a 6-layer stack of WS2 in AbA BcB CaC AbA BcB AbA stacking, sites lettered from the bottom, anions in capitals
functional: r²SCAN+rVV10
remark: not checked against measurements
layer-projected weight of the conduction band minimum (CBM) on layer 5 from the bottom: 0.00 %
layer-projected weight of the conduction band minimum (CBM) on layer 6 from the bottom: 0.00 %